At the r²SCAN level, LaYSc8Ni10 (I4/mmm) shows a density of 5.911 g/cm³, a mean distance to the nearest neighbour of 2.729 Å, a lattice constant a of 4.534 Å, a lattice constant c of 32.10 Å, a mean distance from Y to its 14 nearest neighbours of 3.118 Å and a mean distance from La to its 14 nearest neighbours of 3.122 Å.

At the r²SCAN level, ZnCdN12 (P1) shows a density of 2.754 g/cm³, a mean distance to the nearest neighbour of 1.304 Å, a lattice constant a of 5.571 Å, a lattice constant b of 6.193 Å, a lattice constant c of 7.277 Å and a mean distance from Zn to its 4 nearest neighbours of 1.986 Å.

At the GGA-PBEsol level, Pt2Ni2CuRu3 (#107) shows a density of 14.11 g/cm³, a mean distance to the nearest neighbour of 2.565 Å, a lattice constant a of 3.764 Å, a lattice constant c of 14.53 Å, a mean distance from Cu to its 12 nearest neighbours of 2.595 Å and a mean distance from Ru to its 12 nearest neighbours of 2.635 Å.

According to r²SCAN, Ti3Co2Ni (#15) has a density of 6.696 g/cm³, a mean distance to the nearest neighbour of 2.446 Å, a lattice constant a of 4.942 Å, a lattice constant b of 13.56 Å, a lattice constant c of 4.949 Å and a β of the conventional cell of 106.7 °.

According to rVV10, As3PTe6 (Cm) has a density of 5.771 g/cm³, a mean distance to the nearest neighbour of 2.775 Å, a lattice constant a of 20.01 Å, a lattice constant b of 4.123 Å, a lattice constant c of 7.186 Å and a β of the conventional cell of 97.51 °.

According to r²SCAN, NiCu2Ru6 (#71) has a density of 11.37 g/cm³, a mean distance to the nearest neighbour of 2.584 Å, a lattice constant a of 3.644 Å, a lattice constant b of 7.845 Å, a lattice constant c of 8.095 Å and a mean distance from Cu to its 12 nearest neighbours of 2.640 Å.

At the HSE level, Hg2Al3GaSe4Te4 (#5) shows a density of 5.533 g/cm³, a mean distance to the nearest neighbour of 2.519 Å, a lattice constant a of 8.746 Å, a lattice constant b of 11.26 Å, a lattice constant c of 8.403 Å and a β of the conventional cell of 91.06 °.

According to r²SCAN, Nb12CuPb3 (#202) has a density of 10.05 g/cm³, a mean distance to the nearest neighbour of 2.671 Å, a lattice constant a of 10.60 Å, a mean distance from Cu to its 12 nearest neighbours of 2.844 Å and a mean distance from Pb to its 12 nearest neighbours of 3.003 Å.

According to GGA-PBEsol, Ca2CdAuZn4 (#6) has a density of 6.914 g/cm³, a mean distance to the nearest neighbour of 2.707 Å, a mean distance from Au to its 9 nearest neighbours of 2.854 Å and a mean distance from Cd to its 9 nearest neighbours of 2.865 Å.

According to HSE, In2Al2BAs5 (#8) has a density of 4.899 g/cm³, a mean distance to the nearest neighbour of 2.346 Å, a lattice constant a of 13.13 Å, a lattice constant b of 3.971 Å, a lattice constant c of 9.870 Å and a β of the conventional cell of 118.2 °.

At the HSE level, In3GaAl6As6Sb4 (C2) shows a density of 4.654 g/cm³, a mean distance to the nearest neighbour of 2.560 Å, a lattice constant a of 5.999 Å, a lattice constant b of 29.99 Å, a lattice constant c of 5.999 Å and a β of the conventional cell of 90.00 °.

At the r²SCAN level, Mg4RuRhIrAu (#10) shows a density of 9.416 g/cm³, a mean distance to the nearest neighbour of 2.662 Å, a lattice constant a of 7.655 Å, a lattice constant b of 4.413 Å, a lattice constant c of 7.658 Å and a β of the conventional cell of 109.7 °.

At the HSE level, SrSe3 (#113) shows a density of 5.151 g/cm³, a mean distance to the nearest neighbour of 2.593 Å, a lattice constant a of 7.180 Å, a lattice constant c of 4.060 Å and a mean distance from Se to its nearest neighbour of 2.369 Å.

According to r²SCAN, Mo2InGaO8 (#44) has a density of 6.150 g/cm³, a mean distance to the nearest neighbour of 1.961 Å, a lattice constant a of 6.569 Å, a lattice constant b of 6.629 Å, a lattice constant c of 6.255 Å and a mean distance from Ga to its 6 nearest neighbours of 1.997 Å.

According to r²SCAN, Zr2RhCo (#63) has a density of 8.319 g/cm³, a mean distance to the nearest neighbour of 2.706 Å, a lattice constant a of 3.306 Å, a lattice constant b of 19.48 Å, a lattice constant c of 4.269 Å and a mean distance from Rh to its 11 nearest neighbours of 2.892 Å.

According to r²SCAN, V7WMo4Pd4 (#107) has a density of 9.711 g/cm³, a mean distance to the nearest neighbour of 2.614 Å, a lattice constant a of 4.348 Å, a lattice constant c of 24.42 Å, a mean distance from V to its 14 nearest neighbours of 2.824 Å and a mean distance from W to its 14 nearest neighbours of 2.840 Å.

According to GGA-PBEsol, Ba3EuH4Cl4 (#107) has a density of 4.662 g/cm³, a mean distance to the nearest neighbour of 2.701 Å, a lattice constant a of 6.018 Å, a lattice constant c of 13.96 Å, a mean distance from Eu to its 4 nearest neighbours of 2.413 Å and a mean distance from Ba to its 4 nearest neighbours of 2.622 Å.

At the GGA-PBEsol level, Au2HgSiSTeSe2 (#8) shows a density of 7.886 g/cm³, a mean distance to the nearest neighbour of 2.372 Å, a lattice constant a of 8.783 Å, a lattice constant c of 7.013 Å, a β of the conventional cell of 128.1 ° and a mean distance from Se to its 4 nearest neighbours of 2.628 Å.

According to r²SCAN, Zr5Te2S2 (C2/m) has a density of 6.332 g/cm³, a mean distance to the nearest neighbour of 2.719 Å, a lattice constant a of 14.69 Å, a lattice constant b of 3.712 Å, a lattice constant c of 9.959 Å and a β of the conventional cell of 131.5 °.

According to r²SCAN, Pb2Si4CGe5 (#146) has a density of 5.963 g/cm³, a mean distance to the nearest neighbour of 2.295 Å, a lattice constant a of 6.274 Å, a lattice constant c of 22.11 Å and a mean distance from Pb to its 4 nearest neighbours of 2.850 Å.

At the GGA-PBEsol level, V8Co3Pd9 (#8) (remark: doubtful) shows a density of 9.680 g/cm³, a mean distance to the nearest neighbour of 2.520 Å, a lattice constant a of 9.241 Å, a lattice constant b of 8.539 Å, a lattice constant c of 7.091 Å and a β of the conventional cell of 109.0 °.

At the HSE level, Lu3ScC3 (#9) shows a density of 9.396 g/cm³, a mean distance to the nearest neighbour of 2.298 Å, a lattice constant a of 7.533 Å, a lattice constant b of 10.72 Å, a lattice constant c of 6.502 Å and a β of the conventional cell of 125.4 °.

At the GGA-PBEsol level, Cs2MnCl4Br2 (#139) shows a density of 3.830 g/cm³, a mean distance to the nearest neighbour of 2.601 Å, a lattice constant a of 7.367 Å, a lattice constant c of 9.945 Å and a mean distance from Cs to its 12 nearest neighbours of 3.639 Å.

According to HSE, InAl3GaBP6 (Cm) has a density of 3.255 g/cm³, a mean distance to the nearest neighbour of 2.246 Å, a lattice constant a of 19.86 Å, a lattice constant b of 3.797 Å, a lattice constant c of 6.626 Å and a β of the conventional cell of 109.3 °.

According to GGA-PBEsol, Hf2ZrTiO8 (#44) has a density of 7.234 g/cm³, a mean distance to the nearest neighbour of 2.009 Å, a lattice constant a of 6.739 Å, a lattice constant b of 6.750 Å, a lattice constant c of 6.299 Å and a mean distance from Hf to its 6 nearest neighbours of 2.072 Å.

At the GGA-PBEsol level, Ta4CoIr5Al6 (I-42m) shows a density of 13.42 g/cm³, a mean distance to the nearest neighbour of 2.661 Å, a lattice constant a of 5.514 Å, a lattice constant c of 15.52 Å, a mean distance from Co to its 12 nearest neighbours of 2.735 Å and a mean distance from Ir to its 12 nearest neighbours of 2.759 Å.

At the HSE level, Y3LuW4N12 (C2) shows a density of 7.391 g/cm³, a mean distance to the nearest neighbour of 1.914 Å, a lattice constant a of 11.01 Å, a lattice constant b of 9.505 Å, a lattice constant c of 6.216 Å and a β of the conventional cell of 111.7 °.

At the r²SCAN level, Sc8Si4CN (#65) shows a density of 3.193 g/cm³, a mean distance to the nearest neighbour of 2.370 Å, a lattice constant a of 6.052 Å, a lattice constant b of 14.14 Å, a lattice constant c of 6.051 Å and a mean distance from N to its 6 nearest neighbours of 2.196 Å.

At the r²SCAN level, Pb4Sn4S4TeSe3 (#8) (remark: doubtful: the cells may differ in a second way, such as a distortion that only some of them made, so their differences needn't come from the stated change) shows a density of 6.631 g/cm³, a mean distance to the nearest neighbour of 2.837 Å, a mean distance from Se to its 6 nearest neighbours of 3.079 Å and a mean distance from Te to its 6 nearest neighbours of 3.177 Å.

According to r²SCAN, Sc4Ti4Si3Ge (#107) has a density of 4.001 g/cm³, a mean distance to the nearest neighbour of 2.735 Å, a lattice constant a of 5.504 Å, a lattice constant c of 14.47 Å, a mean distance from Si to its 9 nearest neighbours of 2.769 Å and a mean distance from Ge to its 9 nearest neighbours of 2.784 Å.

According to r²SCAN, Sc3AgAu2Al3 (P31c) has a density of 7.178 g/cm³, a mean distance to the nearest neighbour of 2.723 Å, a lattice constant a of 7.334 Å, a lattice constant c of 7.129 Å, a mean distance from Au to its 9 nearest neighbours of 2.777 Å and a mean distance from Ag to its 9 nearest neighbours of 2.830 Å.

At the r²SCAN level, AuCu4Ag2In2 (#12) shows a density of 10.57 g/cm³, a mean distance to the nearest neighbour of 2.657 Å, a lattice constant a of 9.417 Å, a lattice constant b of 3.540 Å, a lattice constant c of 8.886 Å and a β of the conventional cell of 108.1 °.